compound; space group; case; functional; remark; result
bare W(110); -; Si atom (bonded to N and H, and to 3 W of the surface) of intact adsorbed SiH3(NiPr2), coverage 0.88 per nm²; RPBE ΔSCF on r²SCAN+rVV10 geometries; "its lab check passed, but had no case like this; partly dissociated, with a bond stretched by over 18%; at best metastable, as a reacted form is lower"; Si 2p3/2 binding energy (referenced to the Fermi level, calibrated to one measured line) 100.38 eV
intermediate in the gas-phase ligand-exchange reaction ZrF₄ + TiCl₄ → ZrClF₃ + TiCl₃F; -; spin singlet, original and newly formed bonds coexisting; ωB97X-D3(BJ); -; "r(Ti–F) for the bond made in the reaction 2.05 Å; MBO of the Ti–F bond that forms in the reaction 0.40"
monoclinic ZrO₂ (P21/c) with uncompensated O vacancies on 3.12% of O sites; -; sharing the in-plane lattice of the polar phase's (001) film at 0% biaxial strain, in the orientation where its own energy is lowest, Zr₃₂O₆₂ computational cell; DFT-LDA; not checked against measurements; energy relative to the polar o-phase (Pca2_1) film -28.1 meV per formula unit
Ge–Ge bond breaking in Ge(GeH₃)₃–GeH₃ by hydrolysis under acid (H₃O⁺) in aqueous medium, a molecular model of germanium; -; 3 more waters included explicitly, 1 mol dm⁻³ etchant, proceeds directly with no adduct; ωB97M-V/C-PCM//B3LYP-D4; "this method missed its lab check; ωB97M-V's barriers for Ge and SiGe are far above those from measured etch rates"; "overall free-energy barrier ΔG‡ (25 °C, largest climb from the reactants or any earlier minimum) 225.8 kJ/mol; log10 of the Eyring rate constant per bond (s⁻¹) at 25 °C and 1 M etchant -26.8"
a-In-Ga-O (cation ratio In:Ga = 1:1); -; "O atom (bonded to 2 In and 1 Ga; to 2 In and 2 Ga without the defect; 2.66 Å from the defect) at an O vacancy (charge +2; the missing O was bonded to 2 In and 2 Ga; nearest metals Ga at 2.0 Å, Ga at 2.1 Å, In at 2.4 Å, In at 2.5 Å and Ga at 3.2 Å)"; LAK on r²SCAN geometries; "such values missed their lab check; a learned potential made the glass"; ¹⁷O quadrupole coupling C_Q (eQV_zz/h) 5.13 MHz
vacancy-compensated Nd-doped Pca2₁ ZrO₂, Nd on 6.25% of cation sites and vacancies on 1.56% of O sites; -; epitaxially strained to the (001) plane of the polar phase at -2% biaxial strain, in its own lowest-energy orientation, single Zr₃₀Nd₂O₆₃ SQS; r2SCAN meta-GGA; not checked against measurements; energy relative to the polar o-phase (Pca2_1) film -21.8 meV per formula unit
V/GaN(10-10) (single adatom, bare surface); -; -; rev-vdW-DF2; "the same calculation in r2SCAN+rVV10 missed its lab check on barriers; the adatom is metastable, as it's lower once it enters or rearranges the surface; assumes that the spin changes freely along the path; functionals disagree on its spin"; "E_a for hopping along the fast-diffusion direction 0.809 eV; hopping diffusion barrier along the second easiest direction 2.488 eV"
Mo; No. 229; suspended (111)-oriented film, 1.18 nm in thickness,, 13 atomic layers thick, top surface covered by an ordered nitrogen overlayer at 5.8 atoms nm⁻²; r2SCAN meta-GGA; this method missed its lab check on elements' work functions; mean work function φ (upper and lower surfaces) 3.98 eV